Calculated properties

compound & system & method & remark & result \\
\hline
a 3-atom Mn cluster on α-cristobalite SiO2(101) with 2.4 OSiMe3 and 2.4 OH per nm² & lowest form found, unreacted with the surface & DFT (PBEsol) & the same calculation in r2SCAN+rVV10 missed its lab check; an atom lies within the surface; may include a change of the surface itself; includes the cost of raising sunken adatoms to the surface; rests on an intact structure that is metastable against reacting with the surface; its magnetic state differs between methods & cluster binding energy per atom vs. separated adatoms on the surface (positive = bound) 0.90 eV; detachment energy of one atom to an isolated adatom 1.87 eV \\
2-atom Pd cluster on the Rh(111) surface & most stable structure located, not reacted with the substrate & r2SCAN+rVV10 & this method missed its lab check; the slab's magnetism may be an artefact & cluster binding energy per atom vs. separated adatoms on the surface (positive = bound) 0.15 eV; detachment energy of one atom to an isolated adatom 0.29 eV; binding energy per atom relative to free atoms (positive = bound) 3.86 eV \\
3-atom Ru nanocluster on Mo(110) with O occupying threefold hollows in a (2×1) superstructure at 50% of a monolayer & minimum-energy geometry found, adsorbate–surface reaction allowed & RPBE & the same calculation in r2SCAN+rVV10 missed its lab check; may include a change of the surface itself; it reacts with the surface, and a lower structure may well be missing & cluster binding energy per atom vs. separated adatoms on the surface (positive = bound) 0.12 eV \\
cluster of 6 Fe atoms on the bare GaN(10-10) surface & most stable structure located, not reacted with the substrate & HSE06+D3(BJ)//r2SCAN+rVV10 & the same calculation in r2SCAN+rVV10 missed its lab check; the intact adatom is only metastable; a larger cell may hold a lower, longer shape; the flat form isn't level & cluster binding energy per atom vs. separated adatoms on the surface (positive = bound) 0.35 eV \\
3-atom Ta cluster on clean beta-phase Si3N4(0001) & most stable structure located, not reacted with the substrate & DFT (PBEsol) & the same calculation in r2SCAN+rVV10 missed its lab check; the intact adatom is only metastable; rests on an intact structure that is metastable against reacting with the surface; the surface is metastable, as it has a lower form & cluster binding energy per atom vs. separated adatoms on the surface (positive = bound) -0.73 eV \\
a 6-atom Mn cluster on monolayer 1T-HfS2 & lowest form found, unreacted with the surface & rev-vdW-DF2 & the same calculation in r2SCAN+rVV10 missed its lab check & cluster binding energy per atom vs. separated adatoms on the surface (positive = bound) -0.20 eV; detachment energy of one atom to an isolated adatom -0.05 eV; binding energy per atom relative to free atoms (positive = bound) 2.47 eV; energy to split into supported clusters of 4 and 2 atoms 0.86 eV; energy to split into supported clusters of 3 and 3 atoms 0.15 eV \\
a 5-atom Nb cluster on hydroxylated monoclinic HfO2(-111), with 2.3 terminal OH and 2.3 bridging OH per nm² & lowest form found, unreacted with the surface & rev-vdW-DF2 & the same calculation in r2SCAN+rVV10 missed its lab check; rests on an intact structure that is metastable against reacting with the surface & cluster binding energy per atom vs. separated adatoms on the surface (positive = bound) 2.23 eV; detachment energy of one atom to an isolated adatom 3.06 eV; per-atom energy with the bulk metal as zero 2.13 eV; energy to split into supported clusters of 3 and 2 atoms 3.48 eV \\
2-atom Rh cluster on the clean buckled-dimer Ge(100)-p(2×2) surface & minimum-energy geometry found, adsorbate–surface reaction allowed & HSE06+D3(BJ)//r2SCAN+rVV10 & the same calculation in r2SCAN+rVV10 missed its lab check; an atom lies within the surface; the lowest form lies wholly beneath the top layer; it reacts with the surface, and a lower structure may well be missing & cluster binding energy per atom vs. separated adatoms on the surface (positive = bound) -0.21 eV \\
a 6-atom Al cluster on bare RuAl(110) & lowest form found, unreacted with the surface & RPBE & the same calculation in r2SCAN+rVV10 missed its lab check; a larger cell may hold a lower, longer shape & cluster binding energy per atom vs. separated adatoms on the surface (positive = bound) 0.02 eV; detachment energy of one atom to an isolated adatom 0.13 eV; per-atom energy with the bulk metal as zero -0.63 eV; binding energy per atom relative to free atoms (positive = bound) 3.79 eV; energy to split into supported clusters of 4 and 2 atoms 0.17 eV; energy to split into supported clusters of 3 and 3 atoms -0.03 eV \\
cluster of 3 Sb atoms on a MoTe2 monolayer & most stable structure located, not reacted with the substrate & DFT (PBEsol) & the same calculation in r2SCAN+rVV10 missed its lab check; a cluster changed between flat and heaped in this method & cluster binding energy per atom vs. separated adatoms on the surface (positive = bound) 1.64 eV; detachment energy of one atom to an isolated adatom 2.35 eV; binding energy per atom relative to free atoms (positive = bound) 2.25 eV \\
cluster of 5 Zn atoms on the bare TiN(100) surface & most stable structure located, not reacted with the substrate & DFT (PBEsol) & the same calculation in r2SCAN+rVV10 missed its lab check; a larger cell may hold a lower, longer shape & cluster binding energy per atom vs. separated adatoms on the surface (positive = bound) 0.54 eV; detachment energy of one atom to an isolated adatom 0.62 eV; per-atom energy with the bulk metal as zero 0.73 eV; binding energy per atom relative to free atoms (positive = bound) 0.85 eV; energy to split into supported clusters of 3 and 2 atoms 1.27 eV \\
1T-PtSe2-monolayer-supported Fe6 cluster & most stable structure located, not reacted with the substrate & rev-vdW-DF2 & the same calculation in r2SCAN+rVV10 missed its lab check; a larger cell may hold a lower, longer shape; rests on an intact structure that is metastable against reacting with the surface & cluster binding energy per atom vs. separated adatoms on the surface (positive = bound) 0.93 eV; detachment energy of one atom to an isolated adatom 1.46 eV; per-atom energy with the bulk metal as zero 1.77 eV; binding energy per atom relative to free atoms (positive = bound) 3.26 eV; energy to split into supported clusters of 3 and 3 atoms 2.35 eV \\
cluster of 6 Fe atoms on the bare AlN(10-10) surface & most stable structure located, not reacted with the substrate & DFT (PBEsol) & the same calculation in r2SCAN+rVV10 missed its lab check; a larger cell may hold a lower, longer shape; the flat form isn't level & cluster binding energy per atom vs. separated adatoms on the surface (positive = bound) 1.22 eV; detachment energy of one atom to an isolated adatom 1.30 eV; per-atom energy with the bulk metal as zero 1.48 eV; binding energy per atom relative to free atoms (positive = bound) 4.18 eV; energy to split into supported clusters of 4 and 2 atoms 1.59 eV; energy to split into supported clusters of 3 and 3 atoms 2.23 eV \\
a 6-atom Sb cluster on monolayer MoSe2 & lowest form found, unreacted with the surface & DFT (PBEsol) & the same calculation in r2SCAN+rVV10 missed its lab check & cluster binding energy per atom vs. separated adatoms on the surface (positive = bound) 2.33 eV; detachment energy of one atom to an isolated adatom 2.84 eV; binding energy per atom relative to free atoms (positive = bound) 2.66 eV; energy to split into supported clusters of 4 and 2 atoms 1.47 eV; energy to split into supported clusters of 3 and 3 atoms 2.74 eV \\
2-atom Sn cluster on the Ir(111) surface & most stable structure located, not reacted with the substrate & r2SCAN+rVV10 & this method missed its lab check & cluster binding energy per atom vs. separated adatoms on the surface (positive = bound) 0.04 eV; detachment energy of one atom to an isolated adatom 0.09 eV; binding energy per atom relative to free atoms (positive = bound) 5.00 eV \\
Co_4 on Si(111) terminated with 1 ML CH3, counted as one CH3 per top Si atom & most stable structure located, not reacted with the substrate & rev-vdW-DF2 & the same calculation in r2SCAN+rVV10 missed its lab check; may include a change of the surface itself; an atom lies within the surface; the lowest form lies wholly beneath the top layer; its magnetic state differs between methods; the flat form isn't level & cluster binding energy per atom vs. separated adatoms on the surface (positive = bound) 0.70 eV; detachment energy of one atom to an isolated adatom 1.17 eV; per-atom energy with the bulk metal as zero 0.85 eV; binding energy per atom relative to free atoms (positive = bound) 4.32 eV; energy to split into supported clusters of 2 and 2 atoms 1.91 eV \\
cluster of 4 Ti atoms on a MoS2 monolayer & most stable structure located, not reacted with the substrate & r2SCAN+rVV10 & this method missed its lab check; the intact adatom is only metastable; rests on an intact structure that is metastable against reacting with the surface & cluster binding energy per atom vs. separated adatoms on the surface (positive = bound) 1.04 eV; detachment energy of one atom to an isolated adatom 0.83 eV \\
a 2-atom Nb cluster on Ti(0001) & lowest form found, unreacted with the surface & RPBE & the same calculation in r2SCAN+rVV10 missed its lab check; the slab's magnetism may be an artefact & cluster binding energy per atom vs. separated adatoms on the surface (positive = bound) 0.49 eV; detachment energy of one atom to an isolated adatom 0.98 eV; per-atom energy with the bulk metal as zero 0.93 eV; binding energy per atom relative to free atoms (positive = bound) 5.45 eV \\
4-atom Ni nanocluster on W(110) with O occupying threefold hollows in a (2×1) superstructure at 50% of a monolayer & most stable structure located, not reacted with the substrate & r2SCAN+rVV10 & this method missed its lab check; a larger cell may hold a lower, longer shape; rests on an intact structure that is metastable against reacting with the surface & cluster binding energy per atom vs. separated adatoms on the surface (positive = bound) 0.08 eV; detachment energy of one atom to an isolated adatom -0.33 eV; per-atom energy with the bulk metal as zero 0.89 eV; binding energy per atom relative to free atoms (positive = bound) 3.96 eV; energy to split into supported clusters of 2 and 2 atoms -0.21 eV \\
a 2-atom Ti cluster on Pt(111) & lowest form found, including any reaction with the surface & r2SCAN+rVV10 & this method missed its lab check; includes a reaction with the surface; the program warned about an electronic state & cluster binding energy per atom vs. separated adatoms on the surface (positive = bound) 0.42 eV; detachment energy of one atom to an isolated adatom 0.84 eV; per-atom energy with the bulk metal as zero -2.20 eV; binding energy per atom relative to free atoms (positive = bound) 7.07 eV \\
6-atom Mn nanocluster on the clean (10-10) face of wurtzite-type ZnO & most stable structure located, not reacted with the substrate & DFT (PBEsol) & the same calculation in r2SCAN+rVV10 missed its lab check; the intact adatom is only metastable; a larger cell may hold a lower, longer shape & cluster binding energy per atom vs. separated adatoms on the surface (positive = bound) 0.28 eV; detachment energy of one atom to an isolated adatom 0.20 eV \\
a 3-atom Re cluster on bare rutile TiO2(110) & lowest form found, unreacted with the surface & rev-vdW-DF2 & the same calculation in r2SCAN+rVV10 missed its lab check; rests on an intact structure that is metastable against reacting with the surface; depends on the slab's thickness & cluster binding energy per atom vs. separated adatoms on the surface (positive = bound) 1.77 eV; detachment energy of one atom to an isolated adatom 2.62 eV \\
6-atom Re cluster on the Cu(111) surface & most stable structure located, not reacted with the substrate & r2SCAN+rVV10 & this method missed its lab check; a larger cell may hold a lower, longer shape & cluster binding energy per atom vs. separated adatoms on the surface (positive = bound) 2.46 eV; detachment energy of one atom to an isolated adatom 3.27 eV; per-atom energy with the bulk metal as zero 2.37 eV; binding energy per atom relative to free atoms (positive = bound) 5.59 eV; energy to split into supported clusters of 4 and 2 atoms 3.34 eV; energy to split into supported clusters of 3 and 3 atoms 3.83 eV \\
2-atom Mg cluster on the Ru(0001) surface & most stable structure located, not reacted with the substrate & r2SCAN+rVV10 & this method missed its lab check; the program warned about an electronic state & cluster binding energy per atom vs. separated adatoms on the surface (positive = bound) -0.06 eV; detachment energy of one atom to an isolated adatom -0.11 eV \\
cluster of 2 Al atoms on the bare TaC(100) surface & most stable structure located, not reacted with the substrate & DFT (PBEsol) & the same calculation in r2SCAN+rVV10 missed its lab check & cluster binding energy per atom vs. separated adatoms on the surface (positive = bound) 0.27 eV; detachment energy of one atom to an isolated adatom 0.54 eV; per-atom energy with the bulk metal as zero 0.16 eV; binding energy per atom relative to free atoms (positive = bound) 3.64 eV \\
clean α-Al2O3(0001) surface with an adsorbed Nb_6 cluster & most stable structure located, not reacted with the substrate & DFT (PBEsol) & the same calculation in r2SCAN+rVV10 missed its lab check & cluster binding energy per atom vs. separated adatoms on the surface (positive = bound) 2.23 eV; detachment energy of one atom to an isolated adatom 2.55 eV; per-atom energy with the bulk metal as zero 1.97 eV; energy to split into supported clusters of 4 and 2 atoms 3.57 eV; energy to split into supported clusters of 3 and 3 atoms 2.97 eV \\
cluster of 2 In atoms on the bare NiAl(110) surface & most stable structure located, not reacted with the substrate & r2SCAN+rVV10 & this method missed its lab check & cluster binding energy per atom vs. separated adatoms on the surface (positive = bound) 0.06 eV; detachment energy of one atom to an isolated adatom 0.12 eV; binding energy per atom relative to free atoms (positive = bound) 2.91 eV \\
1T-SnS2-monolayer-supported Ag5 cluster & most stable structure located, not reacted with the substrate & r2SCAN+rVV10 & this method missed its lab check & cluster binding energy per atom vs. separated adatoms on the surface (positive = bound) 0.31 eV; detachment energy of one atom to an isolated adatom 0.39 eV; per-atom energy with the bulk metal as zero 1.10 eV; binding energy per atom relative to free atoms (positive = bound) 2.07 eV; energy to split into supported clusters of 3 and 2 atoms 1.22 eV \\
a 4-atom Pd cluster on Ag(111) & lowest form found, unreacted with the surface & RPBE & the same calculation in r2SCAN+rVV10 missed its lab check; rests on an intact structure that is metastable against reacting with the surface & cluster binding energy per atom vs. separated adatoms on the surface (positive = bound) 0.35 eV; detachment energy of one atom to an isolated adatom 0.55 eV; binding energy per atom relative to free atoms (positive = bound) 2.42 eV; energy to split into supported clusters of 2 and 2 atoms 0.78 eV \\
a 2-atom Re cluster on bare InP(110) & lowest form found, including any reaction with the surface & rev-vdW-DF2 & the same calculation in r2SCAN+rVV10 missed its lab check; may include a change of the surface itself; an atom lies within the surface; it reacts with the surface, and a lower structure may well be missing & cluster binding energy per atom vs. separated adatoms on the surface (positive = bound) 1.00 eV; per-atom energy with the bulk metal as zero 2.01 eV; binding energy per atom relative to free atoms (positive = bound) 6.08 eV \\
a 6-atom Nb cluster on bare β-Mo2N(001) & lowest form found, unreacted with the surface & DFT (PBEsol) & the same calculation in r2SCAN+rVV10 missed its lab check; rests on an intact structure that is metastable against reacting with the surface & cluster binding energy per atom vs. separated adatoms on the surface (positive = bound) 0.80 eV; detachment energy of one atom to an isolated adatom 1.12 eV; per-atom energy with the bulk metal as zero 0.82 eV; energy to split into supported clusters of 4 and 2 atoms 1.37 eV; energy to split into supported clusters of 3 and 3 atoms 2.16 eV \\
a 6-atom In cluster on bare C54-TiSi2(001) & lowest form found, unreacted with the surface & DFT (PBEsol) & the same calculation in r2SCAN+rVV10 missed its lab check; rests on an intact structure that is metastable against reacting with the surface; the thin slab distorts; the surface is metastable, as it has a lower form & cluster binding energy per atom vs. separated adatoms on the surface (positive = bound) 0.31 eV; detachment energy of one atom to an isolated adatom 0.53 eV; energy to split into supported clusters of 4 and 2 atoms 0.34 eV; energy to split into supported clusters of 3 and 3 atoms 0.60 eV \\